r2SCAN+rVV10 gives bis(cyclopentadienyl)dihydridomolybdenum adsorbed on OH-terminated amorphous HfO$_{2}$ (6.7 OH nm⁻²) (lateral cell area: 1.19 nm²) (remark: one patch of a glass that a learned potential made) a closest H···Hf contact, H of the molecule to Hf of the surface of 2.48 Å and a Q$_{Bader}$(adsorbate) of 0.03 e.
optB88-vdW//r2SCAN+rVV10 predicts that the reaction Mo(CO)6 → Mo(CO)5* + CO* at a full inhibitor layer of ethanol (bound by EtOH → C2H5O* + ½ H2; 6.7 per nm²), less one molecule per cell, on clean TiN(100) surface (lateral cell area: 1.78 nm²) (remark: not checked against measurements; a product has no bond to the surface, and might desorb) has a reaction energy before product desorption, relative to the separated reactants of 0.33 eV.
r2SCAN+rVV10 gives TiI4 adsorbed on a full inhibitor layer of (dimethylamino)trimethylsilane (bound by SiMe3(NMe2) + H* → SiC3H9* + C2H7N; 2.8 per nm²) on OH-terminated amorphous SiO$_{2}$ (4.1 OH nm⁻²) (lateral cell area: 1.45 nm²) (remark: one patch of a glass that a learned potential made; the slab has a lower form) a minimum I(molecule)–H(inhibitor) distance of 3.20 Å, a height of the precursor Ti atom above the topmost heavy atom of the undisturbed layer of 2.5 Å and a Q$_{Bader}$(adsorbate) of 0.03 e.
transition-state theory on r2SCAN+rVV10 predicts that the reaction [C6H5N]H* + SiH2I2 → [C6H5N]SiH2I* + HI at a full inhibitor layer of aniline (bound by aniline → C6H6N* + ½ H2; 2.7 per nm²) on bare W(110) (1.48 nm² cell, gas at 10 Pa) (remark: not checked against measurements; from a constrained structure, not a true saddle; with estimated vibrations) has a lg of the reactive collision probability at the surface at 400 °C of 0.0.
RPBE//r2SCAN+rVV10 predicts that the reaction MoOCl4 → MoOCl3* + Cl* on Ru(0001) with 1 ML of H in fcc hollow sites (lateral cell area: 1.01 nm²) (remark: not checked against measurements) has a reaction energy before product desorption, relative to the separated reactants of 0.89 eV.